Calculated properties

Heusler Cu2MnIn by DFT (r2SCAN) (remark: without LO-TO splitting) -> maximum zone-center phonon frequency (no LO-TO splitting) 194 1/cm
WO(PO4) (C2/c) by r2SCAN+U (remark: has imaginary modes; without LO-TO splitting) -> maximum zone-center phonon frequency (no LO-TO splitting) 1133 1/cm
TlZr2(PO4)3 (R-3c) by DFT (r2SCAN) (remark: without LO-TO splitting) -> maximum zone-center phonon frequency (no LO-TO splitting) 1215 1/cm
LaIn(AsO4)2 (I-4) by DFT (r2SCAN) (remark: without LO-TO splitting) -> maximum zone-center phonon frequency (no LO-TO splitting) 813 1/cm
CaNi3(P2O7)2 (P2_1/c) by r2SCAN+U (remark: without LO-TO splitting) -> maximum zone-center phonon frequency (no LO-TO splitting) 1219 1/cm
TaO2F (tantalum dioxyfluoride) (Cc) by DFT (r2SCAN) (remark: without LO-TO splitting) -> maximum zone-center phonon frequency (no LO-TO splitting) 1041 1/cm
CsY(SeO3)Cl2 (P2_1/c) by r2SCAN+rVV10 (remark: without LO-TO splitting) -> maximum zone-center phonon frequency (no LO-TO splitting) 866 1/cm
double perovskite Sr2InOsO6 by DFT (r2SCAN) (remark: without LO-TO splitting) -> maximum zone-center phonon frequency (no LO-TO splitting) 777 1/cm